First-principles data

formula; space group; system; method; remark; result
AuCuSi; F-43m; Pt substituting for Cu, 1 in 8; HSE12s; -; density of states within about 0.4 eV of the Fermi energy 0.318 states/eV per atom
Bi2Hf; P4/nmm, no. 129; -; OFR2; doubtful; density of states within about 0.4 eV of the Fermi energy 0.349 states/eV per atom
NbO4V; P-6m2, no. 187; -; EV93; -; "density of states within about 0.4 eV of the Fermi energy 0.502 states/eV per atom; spin polarization near the Fermi level -10.61 %; maximum local spin moment 0.860 Bohr magnetons"
CoNi2Si3V3; P3m1, no. 156; substitutional arsenic impurity at the silicon site (As_Si) (site 2 of 3), 1 out of 12; mBEEF; doubtful; "density of states within about 0.4 eV of the Fermi energy 0.580 states/eV per atom; spin polarization near the Fermi level -1.91 %; total magnetization of the cell 10.39 Bohr magnetons; maximum local spin moment 1.762 Bohr magnetons"
AlAuCu2S4; I-42m, no. 121; neutral sulfur-on-gold antisite (S_Au), simulation box of 32 atoms; HSE; -; density of states within about 0.4 eV of the Fermi energy 0.467 states/eV per atom
MoS3TaTe; P2/m, no. 10; substitutional antimony impurity at the molybdenum site (Sb_Mo), 1 out of 4; HSE06+D3(BJ); doubtful: the cells may differ in a second way, such as a distortion that only some of them made, so their differences needn't come from the stated change; density of states within about 0.4 eV of the Fermi energy 0.272 states/eV per atom
D019 Al3Y; P63/mmc, no. 194; -; DFT-LDA; -; density of states within about 0.4 eV of the Fermi energy 0.336 states/eV per atom
Al3Mo4; I4/mmm, no. 139; substitutional lead impurity at the aluminum site (Pb_Al) (next to 8 Al and 6 Mo), 1 out of 15; vdW-DF3-opt1; -; density of states within about 0.4 eV of the Fermi energy 0.531 states/eV per atom
GaPt4Sr2Zn3; C222, no. 21; -; GGA-PBEsol; -; density of states within about 0.4 eV of the Fermi energy 0.334 states/eV per atom
Pt3Ti5; Cmmm, no. 65; -; r²SCAN; -; density of states within about 0.4 eV of the Fermi energy 1.153 states/eV per atom
C3CrTaZr; Imm2, no. 44; substitutional chlorine impurity at the carbon site (Cl_C) (site 3 of 3), 1 out of 15; r²SCAN; -; "density of states within about 0.4 eV of the Fermi energy 0.272 states/eV per atom; spin polarization near the Fermi level 11.83 %; total magnetization of the cell 11.01 Bohr magnetons; maximum local spin moment 2.498 Bohr magnetons"
Ti4Cu2O; Fd-3m; B substituting for O, 1 in 4; r²SCAN; -; "density of states within about 0.4 eV of the Fermi energy 0.614 states/eV per atom; spin polarization near the Fermi level -6.96 %; total magnetization of the cell 9.651 Bohr magnetons; maximum local spin moment 0.461 Bohr magnetons"
Ca2MgO6Ru; C2/m, no. 12; -; HSE; doubtful: the average over energy may be far from the value at the Fermi level itself, and can even change the other way; "density of states within about 0.4 eV of the Fermi energy 0.040 states/eV per atom; spin polarization near the Fermi level 94.64 %"
AuCu2Ni2Zr; Imm2, no. 44; -; GGA-PBEsol; doubtful: the average over energy may be far from the value at the Fermi level itself, and can even change the other way; density of states within about 0.4 eV of the Fermi energy 0.556 states/eV per atom
P2Pd7Sc; I4/mmm, no. 139; neutral palladium vacancy defect (v_Pd) (4-fold site), simulation box of 30 atoms; N12; -; density of states within about 0.4 eV of the Fermi energy 0.398 states/eV per atom
Au; Im-3m, no. 229; zirconium substitutional (Zr_Au), 1 out of 32; r²SCAN; -; density of states within about 0.4 eV of the Fermi energy 0.271 states/eV per atom
HfSiTi; P31m, no. 157; neutral hafnium vacancy defect (v_Hf), simulation box of 27 atoms; GGA-PBEsol; -; density of states within about 0.4 eV of the Fermi energy 0.787 states/eV per atom
Ag8Ga4Sr; C2/m, no. 12; neutral silver vacancy defect (v_Ag) (14-fold site), simulation box of 26 atoms; HSE12s; -; density of states within about 0.4 eV of the Fermi energy 0.272 states/eV per atom
AuNb6Ni; Pm-3, no. 200; neutral nickel-on-niobium antisite (Ni_Nb), simulation box of 32 atoms; HISS; -; density of states within about 0.4 eV of the Fermi energy 0.795 states/eV per atom
AsHfPZr; P63mc, no. 186; substitutional antimony impurity at the phosphorus site (Sb_P), 1 out of 8; r2SCAN+SOC; -; density of states within about 0.4 eV of the Fermi energy 0.285 states/eV per atom
Bi5S8; F-43m, no. 216; substitutional oxygen impurity at the sulfur site (O_S) (3-fold site), 1 out of 16; GGA-PBEsol; -; density of states within about 0.4 eV of the Fermi energy 0.360 states/eV per atom
LaPo; Fm-3m, no. 225; neutral polonium vacancy defect (v_Po), simulation box of 32 atoms; BEEF-vdW; -; density of states within about 0.4 eV of the Fermi energy 1.031 states/eV per atom
pyrochlore O7V2Y2; -; substitutional zinc impurity at the vanadium site (Zn_V), 1 out of 8; GGA-PBEsol; -; "density of states within about 0.4 eV of the Fermi energy 0.359 states/eV per atom; spin polarization near the Fermi level 91.16 %; total magnetization of the cell 5 Bohr magnetons; maximum local spin moment 0.653 Bohr magnetons"
YB4; P4/mbm; -; SCAN; -; density of states within about 0.4 eV of the Fermi energy 0.110 states/eV per atom